Calculated properties

## antifluorite Li2O, -4.5% biaxial strain in the (110) plane
r2SCAN results
strain energy per atom: 25.80 meV per atom
average in-plane stress (tensile positive): -11.71 GPa